Calculated properties

According to a mean-field microkinetic model on rev-vdW-DF2 (worse than guessing on published processes), thermal ALD of W on W(110) from WCl6, then N2H4 (doses: 10 Pa for 2 s then 100 Pa for 10 s, with 5 s purges) (remark: this model missed its lab check; saturation is unsure, as dense layers rebuild the surface; no growth of W, with solid W2N favoured; that may be false, as this functional puts deposition too far uphill) has a net growth per cycle (GPC) of W at 300 °C of 0.00 atoms/nm².